- TiBH (R-3m), species: H2: r2SCAN reaction energy for H<sub>2</sub> evolution 1.38 eV per molecule, mass loss as H<sub>2</sub> in the first decomposition step 0.84 %